Simulation summary

At the r2SCAN level, tetragonal Mn3Ni12Sb (P4/mmm, #123) shows a volume per atom of 11.6 Å³ per atom. At the r2SCAN level, Tl2Zn3RhF12 (C2/m) shows a volume per atom of 16.0 Å³ per atom. At the r2SCAN+rVV10 level, C22H28N2NiO10 (P-1) shows a volume per atom of 8.8 Å³ per atom. According to r2SCAN+rVV10, monoclinic RbTlSnTe2 (C2/m, #12) has a volume per atom of 39.4 Å³ per atom. According to r2SCAN, hexagonal Gd3AgSnS7 (P63, #173) has a volume per atom of 22.1 Å³ per atom. At the r2SCAN level, tetragonal SrPd4Sb2 (P42/mnm, #136) shows a volume per atom of 20.2 Å³ per atom. At the r2SCAN level, rhombohedral HfCu4ZnAl2 (R-3m, #166) shows a volume per atom of 13.9 Å³ per atom. At the r2SCAN level, monoclinic AcO(OH) (P21, #4) shows a volume per atom of 14.7 Å³ per atom. According to r2SCAN, PrNiGa2 (Cmmm) has a volume per atom of 19.2 Å³ per atom. According to r2SCAN, orthorhombic Ca3Ag9Ga2 (Immm, #71) has a volume per atom of 21.0 Å³ per atom. According to r2SCAN, orthorhombic La3PdAu3 (Imm2, #44) has a volume per atom of 26.2 Å³ per atom. According to r2SCAN, tetragonal EuNi2Si2N (I4/mmm, #139) has a volume per atom of 14.0 Å³ per atom.